Computed values

Task: estimate the HSE06 on r2SCAN+rVV10 geometries result for antipolar orthorhombic (Pbca) HfO2 with La on 6.25% of the cation sites and compensating vacancies on 1.56% of the O sites (clamped to the polar phase's (111) plane at -3% biaxial strain, in its own lowest orientation, one quasi-random Hf30La2O63 cell) (remark: not checked against measurements).
Answer: total energy relative to the ferroelectric orthorhombic (Pca2_1) film 5.5 meV per formula unit

Q: What does GGA-PBEsol give for Pca2₁ HfO2 with 6.25% Y on cation sites, compensated by vacancies on 1.56% of O sites (polar-phase (001) in-plane lattice, ε∥ = +3%, this phase in its lowest-energy epitaxial orientation, single quasirandom Hf30Y2O63 supercell) (remark: not checked against measurements)?
A: The total energy relative to the ferroelectric orthorhombic (Pca2_1) film is -24.9 meV per formula unit.

Q: What does r²SCAN give for tetragonal (P42/nmc) ZrO2 with La on 6.25% of the cation sites and Nb on 6.25% of the cation sites (clamped to the polar phase's (001) plane at 0% biaxial strain, in its own lowest orientation, one quasi-random Zr28La2Nb2O64 cell) (remark: the same calculation in r2SCAN+rVV10 missed its lab check)?
A: The total energy relative to the ferroelectric orthorhombic (Pca2_1) film is 7.4 meV per formula unit.

Task: estimate the DFT-LDA result for antipolar orthorhombic (Pbca) ZrO2 with Lu on 6.25% of the cation sites and compensating vacancies on 1.56% of the O sites (clamped to the polar phase's (001) plane at +2% biaxial strain, in its own lowest orientation, one quasi-random Zr30Lu2O63 cell) (remark: not checked against measurements).
Answer: total energy relative to the ferroelectric orthorhombic (Pca2_1) film -20.9 meV per formula unit

Q: What does r2SCAN+rVV10 give for P21/c HfO2 with 6.25% of the cations replaced by In, charge-balanced by O vacancies at 1.56% site concentration (polar-phase (111) in-plane lattice, ε∥ = +2%, this phase in its lowest-energy epitaxial orientation, single quasirandom Hf30In2O63 supercell) (remark: not checked against measurements)?
A: The total energy relative to the ferroelectric orthorhombic (Pca2_1) film is -11.6 meV per formula unit.

Q: What does DFT-LDA give for t-HfO2:Gd (P42/nmc) with 6.25% Gd on the cation sublattice and 1.56% charge-compensating V_O on the O sublattice (polar-phase (001) in-plane lattice, ε∥ = -1%, this phase in its lowest-energy epitaxial orientation, single quasirandom Hf30Gd2O63 supercell) (remark: the same calculation in r2SCAN+rVV10 missed its lab check; the tetragonal cell is distorted, and is tetragonal only on average)?
A: The total energy relative to the ferroelectric orthorhombic (Pca2_1) film is 30.7 meV per formula unit.

Task: estimate the HSE06 on r2SCAN+rVV10 geometries result for La,Ta co-doped antipolar orthorhombic Pbca HfO2 with 6.25% La and 6.25% Ta on the cation sites (polar-phase (001) in-plane lattice, ε∥ = -2%, this phase in its lowest-energy epitaxial orientation, single quasirandom Hf28La2Ta2O64 supercell) (remark: not checked against measurements).
Answer: total energy relative to the ferroelectric orthorhombic (Pca2_1) film -50.7 meV per formula unit

Q: What does r²SCAN give for t-Hf0.5Zr0.5O2:Er (P42/nmc) with 6.25% Er on the cation sublattice and 1.56% charge-compensating V_O on the O sublattice (polar-phase (111) in-plane lattice, ε∥ = -2%, this phase in its lowest-energy epitaxial orientation, single quasirandom Hf15Zr15Er2O63 supercell) (remark: the same calculation in r2SCAN+rVV10 missed its lab check; the tetragonal cell is distorted, and is tetragonal only on average)?
A: The total energy relative to the ferroelectric orthorhombic (Pca2_1) film is 1.7 meV per formula unit.

Task: estimate the DFT-LDA result for antipolar orthorhombic (Pbca) Hf0.5Zr0.5O2 with Sr on 3.12% of the cation sites and compensating vacancies on 1.56% of the O sites (clamped to the polar phase's (001) plane at -3% biaxial strain, in its own lowest orientation, one quasi-random Zr16Hf15SrO63 cell) (remark: not checked against measurements).
Answer: total energy relative to the ferroelectric orthorhombic (Pca2_1) film -87.2 meV per formula unit

Q: What does HSE06 on r2SCAN+rVV10 geometries give for tetragonal (P42/nmc) ZrO2 with Ti on 12.5% of the cation sites (clamped to the polar phase's (111) plane at -2% biaxial strain, in its own lowest orientation, one quasi-random Zr28Ti4O64 cell) (remark: the same calculation in r2SCAN+rVV10 missed its lab check; the tetragonal cell is distorted, and is tetragonal only on average)?
A: The total energy relative to the ferroelectric orthorhombic (Pca2_1) film is -23.2 meV per formula unit.

Q: What does r²SCAN give for Pca2₁ ZrO2 with 3.12% Be on cation sites, compensated by vacancies on 1.56% of O sites (polar-phase (001) in-plane lattice, ε∥ = +2%, this phase in its lowest-energy epitaxial orientation, single quasirandom Zr31BeO63 supercell) (remark: not checked against measurements)?
A: The total energy relative to the ferroelectric orthorhombic (Pca2_1) film is -3.1 meV per formula unit.

Q: What does GGA-PBEsol give for antipolar orthorhombic Pbca HfO2 with an aluminum cation fraction of 12.5% and a compensating oxygen-vacancy concentration of 3.12% of O sites (polar-phase (111) in-plane lattice, ε∥ = -2%, this phase in its lowest-energy epitaxial orientation, single quasirandom Hf28Al4O62 supercell) (remark: not checked against measurements; a more distorted form of the stress-free polar phase is lower)?
A: The total energy relative to the ferroelectric orthorhombic (Pca2_1) film is -26.8 meV per formula unit.

Q: What does DFT-LDA give for antipolar orthorhombic (Pbca) Hf0.5Zr0.5O2 with Ba on 6.25% of the cation sites and compensating vacancies on 3.12% of the O sites (clamped to the polar phase's (111) plane at -2% biaxial strain, in its own lowest orientation, one quasi-random Hf15Zr15Ba2O62 cell) (remark: not checked against measurements)?
A: The total energy relative to the ferroelectric orthorhombic (Pca2_1) film is -35.8 meV per formula unit.

Q: What does HSE06 on r2SCAN+rVV10 geometries give for polar orthorhombic (Pca21) ZrO2 with In on 6.25% of the cation sites and compensating vacancies on 1.56% of the O sites (clamped to the polar phase's (111) plane at 0% biaxial strain, in its own lowest orientation, one quasi-random Zr30In2O63 cell) (remark: not checked against measurements)?
A: The total energy relative to the ferroelectric orthorhombic (Pca2_1) film is 0.0 meV per formula unit.

Task: estimate the GGA-PBEsol result for monoclinic (P21/c) Hf0.5Zr0.5O2 (clamped to the polar phase's (011) plane at -1% biaxial strain, in its own lowest orientation, one quasi-random Hf16Zr16O64 cell) (remark: not checked against measurements).
Answer: total energy relative to the ferroelectric orthorhombic (Pca2_1) film 3.3 meV per formula unit

Task: estimate the HSE06 on r2SCAN+rVV10 geometries result for polar orthorhombic (Pca21) Hf0.5Zr0.5O2 with Y on 6.25% of the cation sites and Ta on 6.25% of the cation sites (polar-phase (001) in-plane lattice, ε∥ = -2%, this phase in its lowest-energy epitaxial orientation, single quasirandom Hf14Zr14Y2Ta2O64 supercell) (remark: not checked against measurements).
Answer: total energy relative to the ferroelectric orthorhombic (Pca2_1) film -26.5 meV per formula unit

Task: estimate the r²SCAN result for t-ZrO2:Gd (P42/nmc) with 12.5% Gd on the cation sublattice and 3.12% charge-compensating V_O on the O sublattice (polar-phase (111) in-plane lattice, ε∥ = +2%, this phase in its lowest-energy epitaxial orientation, single quasirandom Zr28Gd4O62 supercell) (remark: the same calculation in r2SCAN+rVV10 missed its lab check; the polar phase is strongly distorted; a more distorted form of the stress-free polar phase is lower; the tetragonal cell is distorted, and is tetragonal only on average).
Answer: total energy relative to the ferroelectric orthorhombic (Pca2_1) film -41.0 meV per formula unit

Task: estimate the r2SCAN+rVV10 result for Pbcn-phase HfO2 with Ti substituting 6.25% of the cations (polar-phase (001) in-plane lattice, ε∥ = +2%, this phase in its lowest-energy epitaxial orientation, single quasirandom Hf30Ti2O64 supercell) (remark: not checked against measurements).
Answer: total energy relative to the ferroelectric orthorhombic (Pca2_1) film 112.6 meV per formula unit

Q: What does DFT-LDA give for t-ZrO2:Zn (P42/nmc) with 3.12% Zn on the cation sublattice and 1.56% charge-compensating V_O on the O sublattice (polar-phase (001) in-plane lattice, ε∥ = -2%, this phase in its lowest-energy epitaxial orientation, single quasirandom Zr31ZnO63 supercell) (remark: the same calculation in r2SCAN+rVV10 missed its lab check)?
A: The total energy relative to the ferroelectric orthorhombic (Pca2_1) film is -14.7 meV per formula unit.

Q: What does HSE06 on r2SCAN+rVV10 geometries give for Hf0.5Zr0.5O2, orthorhombic Pbca, antipolar, V_O site fraction 3.12%, uncompensated (polar-phase (111) in-plane lattice, ε∥ = 0%, this phase in its lowest-energy epitaxial orientation, single quasirandom Hf16Zr16O62 supercell) (remark: not checked against measurements)?
A: The total energy relative to the ferroelectric orthorhombic (Pca2_1) film is -12.7 meV per formula unit.

Task: estimate the HSE06 on r2SCAN+rVV10 geometries result for polar orthorhombic (Pca21) HfO2 with Ce on 6.25% of the cation sites (clamped to the polar phase's (001) plane at +3% biaxial strain, in its own lowest orientation, one quasi-random Hf30Ce2O64 cell) (remark: not checked against measurements).
Answer: total energy relative to the ferroelectric orthorhombic (Pca2_1) film -20.7 meV per formula unit

Q: What does HSE06 on r2SCAN+rVV10 geometries give for antipolar orthorhombic (Pbca) HfO2 with Ce on 12.5% of the cation sites (clamped to the polar phase's (111) plane at -2% biaxial strain, in its own lowest orientation, one quasi-random Hf28Ce4O64 cell) (remark: not checked against measurements)?
A: The total energy relative to the ferroelectric orthorhombic (Pca2_1) film is -9.8 meV per formula unit.

Q: What does GGA-PBEsol give for P21/c ZrO2 with 6.25% of the cations replaced by Mg, charge-balanced by O vacancies at 3.12% site concentration (polar-phase (001) in-plane lattice, ε∥ = +2%, this phase in its lowest-energy epitaxial orientation, single quasirandom Zr30Mg2O62 supercell) (remark: not checked against measurements)?
A: The total energy relative to the ferroelectric orthorhombic (Pca2_1) film is -83.5 meV per formula unit.

Task: estimate the r²SCAN result for P21/c Hf0.5Zr0.5O2 with 3.12% of the cations replaced by Zn, charge-balanced by O vacancies at 1.56% site concentration (polar-phase (001) in-plane lattice, ε∥ = -2%, this phase in its lowest-energy epitaxial orientation, single quasirandom Zr16Hf15ZnO63 supercell) (remark: not checked against measurements).
Answer: total energy relative to the ferroelectric orthorhombic (Pca2_1) film -42.6 meV per formula unit

Q: What does r²SCAN give for monoclinic (P21/c) ZrO2 with Y on 12.5% of the cation sites and compensating vacancies on 3.12% of the O sites (clamped to the polar phase's (001) plane at 0% biaxial strain, in its own lowest orientation, one quasi-random Zr28Y4O62 cell) (remark: not checked against measurements; a more distorted form of the stress-free polar phase is lower)?
A: The total energy relative to the ferroelectric orthorhombic (Pca2_1) film is -34.9 meV per formula unit.

Task: estimate the HSE06 on r2SCAN+rVV10 geometries result for polar orthorhombic (Pca21) HfO2 with Ba on 6.25% of the cation sites and compensating vacancies on 3.12% of the O sites (clamped to the polar phase's (001) plane at -2% biaxial strain, in its own lowest orientation, one quasi-random Hf30Ba2O62 cell) (remark: not checked against measurements).
Answer: total energy relative to the ferroelectric orthorhombic (Pca2_1) film -32.2 meV per formula unit

Task: estimate the GGA-PBEsol result for monoclinic (P21/c) Hf0.5Zr0.5O2 with Mg on 6.25% of the cation sites and compensating vacancies on 3.12% of the O sites (clamped to the polar phase's (001) plane at 0% biaxial strain, in its own lowest orientation, one quasi-random Hf15Zr15Mg2O62 cell) (remark: not checked against measurements).
Answer: total energy relative to the ferroelectric orthorhombic (Pca2_1) film -47.9 meV per formula unit

Q: What does HSE06 on r2SCAN+rVV10 geometries give for monoclinic (P21/c) ZrO2 with La on 6.25% of the cation sites and compensating vacancies on 1.56% of the O sites (clamped to the polar phase's (001) plane at -1% biaxial strain, in its own lowest orientation, one quasi-random Zr30La2O63 cell) (remark: not checked against measurements)?
A: The total energy relative to the ferroelectric orthorhombic (Pca2_1) film is -23.2 meV per formula unit.

Task: estimate the r²SCAN result for Pca2₁ Hf0.5Zr0.5O2 with 3.12% Ba on cation sites, compensated by vacancies on 1.56% of O sites (polar-phase (001) in-plane lattice, ε∥ = -1%, this phase in its lowest-energy epitaxial orientation, single quasirandom Zr16Hf15BaO63 supercell) (remark: not checked against measurements).
Answer: total energy relative to the ferroelectric orthorhombic (Pca2_1) film 0.0 meV per formula unit

Task: estimate the DFT-LDA result for baddeleyite-type (P21/c) HfO2 with 3.12% of O sites left empty and no charge compensation of the vacancies (lattice-matched to the (001) plane of the polar phase at +2% biaxial strain, in its own lowest-energy orientation, Hf32O62 supercell) (remark: not checked against measurements).
Answer: total energy relative to the ferroelectric orthorhombic (Pca2_1) film -72.3 meV per formula unit

Task: estimate the r²SCAN result for antipolar orthorhombic Pbca ZrO2 with a gallium cation fraction of 6.25% and a compensating oxygen-vacancy concentration of 1.56% of O sites (polar-phase (111) in-plane lattice, ε∥ = 0%, this phase in its lowest-energy epitaxial orientation, single quasirandom Zr30Ga2O63 supercell) (remark: not checked against measurements).
Answer: total energy relative to the ferroelectric orthorhombic (Pca2_1) film 8.1 meV per formula unit

Task: estimate the r2SCAN+rVV10 result for monoclinic (P21/c) HfO2 with Lu on 6.25% of the cation sites and compensating vacancies on 1.56% of the O sites (clamped to the polar phase's (111) plane at +2% biaxial strain, in its own lowest orientation, one quasi-random Hf30Lu2O63 cell) (remark: not checked against measurements).
Answer: total energy relative to the ferroelectric orthorhombic (Pca2_1) film -9.6 meV per formula unit